First-principles data

Calculations on an O atom (neighbours Ga at 1.88 Å (which has 4 O), Ga at 1.91 Å (4 O), Zn at 2.05 Å (4 O), Zn at 2.23 Å (4 O); 2.73 Å from the defect) at an O vacancy holding two H (charge 0; as two H on metals; the missing O was bonded to 2 Ga and 1 Zn; nearest metals Ga at 1.9 Å, Zn at 2.1 Å, Ga at 2.5 Å, Ga at 3.1 Å and Zn at 3.4 Å) in InGaZnO4 in the amorphous phase with LAK on r2SCAN geometries (remark: such values missed their lab check; a learned potential made the glass) yield a quadrupole coupling C_Q of ¹⁷O of 3.84 MHz and a field-gradient asymmetry η of 0.42. Calculations on an O atom (bonded to 2 In and 1 Zn at 1.93 to 2.09 Å) in In-Ga-Zn oxide (amorphous, 2:2:1 metal atomic ratio) (melt-quench model no. 3, without defects) with LAK on r2SCAN geometries (remark: such values missed their lab check; a learned potential made the glass) yield a quadrupole coupling C_Q of ¹⁷O of 5.12 MHz.